First-principles data

crystal; space group; system; theory; remark; result
aqueous ligand substitution [Ge(OH)5]⁻ + C2H4O2 → [Ge(C2H3O2)(OH)4]⁻ + H2O; -; ligand, in any protonation state: acetate; LC-ωPBE-D3(BJ)/SMD//B3LYP-D4 with no outer waters; not checked against measurements, and ωB97M-V/SMD's mean absolute error on binding constants is 8.1 log units; decimal logarithm of the equilibrium constant K at 25 °C 5.0
β-Si3N4; P63/m; Re on Si's site, net spin 2 μB at charge -5 and 1 μB at charge -6; HSE06; "an unsure charge correction; such values missed their lab check"; emission linewidth at 0 K for hole capture by the -6 charge state 0.50 eV
alpha-quartz SiO2; P3221; complex of P on the Si site and an O self-interstitial, charge -1, atom: P with 5 O at 1.58 to 1.69 Å and 1 Si at 2.61 Å, part of the defect; r2SCAN; -; ground-state Bader charge of P 3.72 e
surface reaction CHNH2_ads → NH2_ads + CH_ads on TaSi2(10-12), Si termination; -; -; r²SCAN+rVV10//rev-vdW-DF2; "the same calculation in rev-vdW-DF2 missed its lab check; the surface itself rearranges"; activation barrier relative to the adsorbed reactant 0.93 eV
gaseous CHFClI⁻; -; doublet, in loosely held pieces, anion of: chlorofluoroiodomethane; ωB97X-D3(BJ); -; "C–H distance 1.096 Å; C–F distance 1.341 Å; C–Cl distance 1.718 Å; C–I distance 3.800 Å"
amorphous In-Ga oxide (In:Ga = 3:1); -; "O atom (neighbours In at 1.99 Å (which has 4 O), In at 2.05 Å (5 O), In at 2.13 Å (6 O); 2.01 Å from the defect) at an O vacancy (charge +2; the missing O was bonded to 3 In; nearest metals In at 2.2 Å, In at 2.3 Å, In at 2.3 Å, In at 3.6 Å and In at 3.6 Å)"; r²SCAN with half a core hole; "such values missed their lab check; a learned potential made the glass"; "oxygen K-edge absorption threshold shift ΔE relative to the same atom in the absence of the defect 0.07 eV; shift of the intensity-weighted mean energy of the O K-edge absorption vs. the same atom with the defect absent 0.29 eV"
amorphous HfO2 with 6.7 OH per nm², after replacing 6.7 OH per nm² by Cl; -; reaction OH(surface) + 1/2 Cl2(g) → Cl(surface) + 1/2 O2(g) + 1/2 H2(g), 1.20 nm² cell; r²SCAN+rVV10; "not checked against measurements; a rebuilt layer, which a real surface needn't reach; one patch of a glass that a learned potential made"; mean ΔE_rxn from zero up to this coverage 1.44 eV
Zr–Pd pair (neutral atoms, isolated); -; lowest electronic state found, spin-unrestricted; scalar-relativistic PBE0; unlike r2SCAN's; "2M_S at R = 0.45 Å 2; 2M_S at R = 0.5 Å 2"
In-Ga-Zn oxide (amorphous, 2:1:1 metal atomic ratio); -; "In atom (bonded to 6 O; 2.69 Å from the defect) at interstitial H (charge -1; as a hydroxyl; nearest metals In at 2.6 Å, In at 2.7 Å, Zn at 2.8 Å, Ga at 2.8 Å and Zn at 3.2 Å)"; r2SCAN; "such values missed their lab check, which had only other elements; a learned potential made the glass; it may ionize in a larger cell; metals trap two of the electrons, and in HSE06 such forms are almost never as stable as charge +1"; "indium-115 quadrupolar coupling C_Q 287 MHz; EFG asymmetry parameter η 0.56"
pristine Si(001)(2×1); -; "band of the rock of GeH3 bonded to Si (mixed with the motion of the slab's own bonds; 2 modes per cell) at the reacting site after the step GeH4(g) → GeH3* + H* (at the two atoms of one dimer (bare Si and bare Si)), 2.4 nm² cell"; rev-vdW-DF2; the product may have lower forms; intensity-weighted centroid of the harmonic frequencies 458 cm^-1
monoclinic P21/c HfO2 co-doped with La (6.25%) and Mo (3.12%) on the cation sublattice; -; stress-free, one quasi-random Hf29La2MoO64 cell; PBEsol; -; "mean strain-clamped static permittivity, electronic plus ionic 20.1; minimum principal static dielectric constant (clamped, constant strain) 16.1; intermediate principal clamped static permittivity ε^S 20.8; highest principal static k value at fixed strain 23.4"
H2O adsorbed on bare tetragonal SrTiO3(001), SrO-ended; -; coverage 0.83 per nm², intact; ωB97M-V//r²SCAN+rVV10; "the real surface's reconstruction is left out; at best metastable, as a reacted form is lower in r2SCAN+rVV10"; adsorption energy (negative if bound) -0.99 eV